First-principles data

rev-vdW-DF2 on r2SCAN+rVV10 geometries predicts that one Pd atom on free-standing monolayer 1H-MoS2 with O in place of both S atoms of one column (remark: the same calculation in r2SCAN+rVV10 missed its lab check; a site away from the opening is lower) has a binding energy (at its deepest site, against the free atom, positive if bound) of 2.08 eV and an energy relative to an adatom on the pristine sheet (at its deepest site) of 0.26 eV.
rev-vdW-DF2 on r2SCAN+rVV10 geometries predicts that one Ir atom on suspended single-layer 1H-WSe2 with two adjacent Se2 double vacancies, each an empty column (remark: the same calculation in r2SCAN+rVV10 missed its lab check) has a binding energy (at its deepest site, against the free atom, positive if bound) of 6.57 eV and an energy relative to an adatom on the pristine sheet (at its deepest site) of -3.74 eV.
r2SCAN+rVV10 predicts that Ni/h-BN (one Ni atom, pristine unsupported monolayer) (remark: this method missed its lab check) has a binding energy (at its deepest site, against the free atom, positive if bound) of 0.66 eV, an energy relative to the free atom (at the transition state for passing through) of 4.52 eV, an energy relative to bulk Ni (at its deepest site) of 4.19 eV and an energy relative to bulk Ni (at the transition state for passing through) of 9.37 eV.
DFT-r2SCAN gives a pair of substitutional Cl and P atoms on the Cu sublattice of Cu (copper) (space group Fm-3m) (108-atom host supercell) (remark: this method missed its lab check on indium's pairs in Cu and Ag; the two sharing one site, which wasn't tried, may be lower) a binding energy (of the most stable configuration found, positive if they attract) of 0.219 eV.
HSE06+rVV10 on r2SCAN+rVV10 geometries predicts that Li single atom on a free-standing 1H-WS2 monolayer with a single O-for-S substitution in the top S layer (remark: the same calculation in r2SCAN+rVV10 missed its lab check) has a binding energy (at its deepest site, against the free atom, positive if bound) of 1.81 eV, an energy relative to the free atom (at the transition state for passing through) of 3.41 eV, an energy relative to an adatom on the pristine sheet (at its deepest site) of -0.39 eV and an energy relative to an adatom on the pristine sheet (at the transition state for passing through) of 4.84 eV.
RPBE on rescaled r2SCAN geometries predicts that the Ga-In pair (Ga on Ag's site and In on Ag's site) in Ag (space group Fm-3m) (108-site supercell, 5.04 Å apart, on lattice sites 5.03 Å apart, sharing 2 host neighbours) (remark: the same calculation in r2SCAN missed its lab check on indium's pairs in Cu and Ag) has a binding energy (positive if they attract) of 0.015 eV.
DFT-r2SCAN predicts that interstitial O paired with Al substituting for Mo in Mo (molybdenum) (space group Im-3m) (supercell of 108 sites, pair distance 2.57 Å, 2 shared host neighbours, O with 5 neighbouring Mo) (remark: not checked against measurements; the interaction reaches far, so further shells and periodic images may matter) has a binding energy (positive if they attract) of 0.224 eV.
r2SCAN+rVV10 predicts that one Li atom on free-standing pristine monolayer 1T-HfSe2 (remark: this method missed its lab check) has a binding energy (at its deepest site, against the free atom, positive if bound) of 2.69 eV and an energy relative to bulk Li (at its deepest site) of -1.06 eV.
RPBE on r2SCAN+rVV10 geometries predicts that one Pt atom on free-standing single-layer h-BN with a tetravacancy (one N and its three neighbours) where O replaces each of the 6 rim atoms (remark: the same calculation in r2SCAN+rVV10 missed its lab check) has a binding energy (at its deepest site, against the free atom, positive if bound) of 0.41 eV, an energy relative to the free atom (at the transition state for passing through) of 0.76 eV, an energy relative to an adatom on the pristine sheet (at its deepest site) of 0.62 eV and an energy relative to an adatom on the pristine sheet (at the transition state for passing through) of 1.79 eV.
r2SCAN+rVV10 predicts that one In atom on free-standing monolayer h-BN with a six-atom hole (one ring) (remark: this method missed its lab check) has a binding energy (at its deepest site, against the free atom, positive if bound) of 4.28 eV, an energy relative to bulk In (at its deepest site) of -1.64 eV and an energy relative to an adatom on the pristine sheet (at its deepest site) of -3.96 eV.
HSE06+rVV10 on r2SCAN+rVV10 geometries gives one Rh atom on free-standing graphene with a single C vacancy, at 4% biaxial tension (remark: the same calculation in r2SCAN+rVV10 missed its lab check) a binding energy (at its deepest site, against the free atom, positive if bound) of 8.83 eV, an energy relative to the free atom (at the transition state for passing through) of -6.71 eV, an energy relative to an adatom on the pristine sheet (at its deepest site) of -7.15 eV and an energy relative to an adatom on the pristine sheet (at the transition state for passing through) of -5.03 eV.
rev-vdW-DF2 on r2SCAN+rVV10 geometries predicts that one Ag atom on suspended graphene with a V2 defect whose 4 dangling-bond atoms are exchanged alternately for N and O (remark: the same calculation in r2SCAN+rVV10 missed its lab check) has a binding energy (at its deepest site, against the free atom, positive if bound) of 1.03 eV, an energy relative to the free atom (at the transition state for passing through) of 0.22 eV, an energy relative to an adatom on the pristine sheet (at its deepest site) of -0.86 eV and an energy relative to an adatom on the pristine sheet (at the transition state for passing through) of 0.38 eV.
DFT-r2SCAN gives the Al-O pair (Al on Si's site and O off-centre on a vacant Ni site) in NiSi (space group Pnma) (MnP type structure, 96-site supercell) (remark: not checked against measurements; may include binding to the vacancy beside O) a binding energy (of the most stable configuration found, positive if they attract) of 0.671 eV.
rev-vdW-DF2 on r2SCAN+rVV10 geometries gives Mo single atom on pristine 1H-phase MoTe2 monolayer, free-standing (remark: the same calculation in r2SCAN+rVV10 missed its lab check) a binding energy (at its deepest site, against the free atom, positive if bound) of 4.56 eV and an energy relative to the free atom (at the transition state for passing through) of -0.47 eV.
r2SCAN+rVV10 predicts that one Cs atom on suspended single-layer 1H-WS2 with two adjacent S2 double vacancies, each an empty column (remark: this method missed its lab check) has a binding energy (at its deepest site, against the free atom, positive if bound) of 3.31 eV, an energy relative to the free atom (at the transition state for passing through) of 3.77 eV, an energy relative to bulk Cs (at its deepest site) of -2.54 eV, an energy relative to bulk Cs (at the transition state for passing through) of 4.55 eV, an energy relative to an adatom on the pristine sheet (at its deepest site) of -1.62 eV and an energy relative to an adatom on the pristine sheet (at the transition state for passing through) of 5.47 eV.
r2SCAN+rVV10 gives Na single atom + V_Se(top) in free-standing 1T-PtSe2 monolayer (remark: this method missed its lab check) a binding energy (at its deepest site, against the free atom, positive if bound) of 2.59 eV, an energy relative to the free atom (at the transition state for passing through) of 0.34 eV, an energy relative to bulk Na (at its deepest site) of -1.45 eV, an energy relative to bulk Na (at the transition state for passing through) of 1.47 eV, an energy relative to an adatom on the pristine sheet (at its deepest site) of -0.88 eV and an energy relative to an adatom on the pristine sheet (at the transition state for passing through) of 2.05 eV.